Simulation summary

CoRhAs$_2$P$_2$ (Pc, #7) by r²SCAN (remark: doubtful) → mean electron effective mass 0.61 electron masses
Ca2CdI6 (P-31m), sheet, 2 layers by r2SCAN+rVV10 → mean electron effective mass 0.63 electron masses
BaMgS$_2$O$_8$ (R$\bar{3}$, #148) by LDA → mean electron effective mass 0.50 electron masses
KICl$_2$ (potassium dichloroiodate(I)) (P6$_3$/mmc, #194) by SCAN+rVV10 → mean electron effective mass 0.87 electron masses
Ba$_2$Ta$_2$O$_7$ (C2/m, #12) by GGA-PBEsol → mean electron effective mass 0.53 electron masses
NaTlCl$_4$ (I4$_1$/a, #88) by TM → mean electron effective mass 0.47 electron masses
Cu$_4$ICl$_3$ (P$\bar{4}$3m, #215) by GGA-PBEsol → mean electron effective mass 0.19 electron masses
Ga$_4$AlP$_3$As$_2$ (F222, #22) by GGA-PBEsol (remark: doubtful: it relaxed to a cell whose proportions differ from the given one's by over 8%) → mean electron effective mass 0.31 electron masses